Compound	Space group	Functional	Remark	Result	experimental value
AlF6Ir	R-3	DFT (PBEsol)	-	long-wavelength refractive index (mean over directions) 1.668; birefringence (extraordinary less ordinary index) 0.043	-
BeS5Se3Zn7	P3m1	DFT (PBEsol)	-	long-wavelength refractive index (mean over directions) 2.532	-
Al2C2Ca	P-3m1	DFT (PBEsol)	-	long-wavelength refractive index (mean over directions) 3.020	-
CsLiSe	P4/nmm	DFT (PBEsol)	-	long-wavelength refractive index (mean over directions) 2.145; birefringence (extraordinary less ordinary index) -0.076	-
Se2TlY	P63/mmc	DFT (PBEsol)	-	long-wavelength refractive index (mean over directions) 2.938	-
Al4GaN5	I-4	DFT (PBEsol)	-	long-wavelength refractive index (mean over directions) 2.200; birefringence (extraordinary less ordinary index) -0.001	-
CaPdO3	P6322	DFT (PBEsol)	-	long-wavelength refractive index (mean over directions) 2.345	-
Zn2In3GaO8	R-3m	DFT (PBEsol)	-	long-wavelength refractive index (mean over directions) 2.168	-
BeMg3N2O	P4/mmm	DFT (PBEsol)	-	long-wavelength refractive index (mean over directions) 2.188	-
As2CaO6Pd	R3	DFT (PBEsol)	doubtful	long-wavelength refractive index (mean over directions) 2.280	-
CaNa2O2	P-3m1	DFT (PBEsol)	-	long-wavelength refractive index (mean over directions) 1.850; birefringence (extraordinary less ordinary index) 0.005	-
K2Li2SeTe	P4mm	DFT (PBEsol)	-	long-wavelength refractive index (mean over directions) 2.095; birefringence (extraordinary less ordinary index) -0.067	-
gallium sesquioxide	Pnma	DFT (PBEsol)	-	long-wavelength refractive index (mean over directions) 1.958	Ga2O3 (C2/m): refractive index 1.84 (single crystal, at 980 nm, lower of two values)
BrCa2CuO2	R-3m	DFT (PBEsol)	-	long-wavelength refractive index (mean over directions) 2.043; birefringence (extraordinary less ordinary index) -0.082	-
Ge3N8PbSi2	R3m	DFT (PBEsol)	-	long-wavelength refractive index (mean over directions) 2.718	-
Al4As3P	P-4m2	DFT (PBEsol)	-	long-wavelength refractive index (mean over directions) 3.037	-
N4SiSnZn2	I-4	DFT (PBEsol)	-	long-wavelength refractive index (mean over directions) 2.513	-
ScAl5N6	P31m	DFT (PBEsol)	-	long-wavelength refractive index (mean over directions) 2.245; birefringence (extraordinary less ordinary index) 0.046	-
BaYO2Cl	P4mm	DFT (PBEsol)	-	long-wavelength refractive index (mean over directions) 1.865; birefringence (extraordinary less ordinary index) -0.097	-
CdMgP4Si2	I-4	DFT (PBEsol)	-	long-wavelength refractive index (mean over directions) 3.154	-
AlPSeZn	R3m	DFT (PBEsol)	-	long-wavelength refractive index (mean over directions) 2.789	-
PbSeTeZn	Cc	DFT (r2SCAN)	-	long-wavelength refractive index (mean over directions) 3.162	-
CaF4Pb	P4/mmm	DFT (PBEsol)	-	long-wavelength refractive index (mean over directions) 1.701; birefringence (extraordinary less ordinary index) -0.017	-
InPSSe3	P1	DFT (PBEsol)	-	long-wavelength refractive index (mean over directions) 2.755	-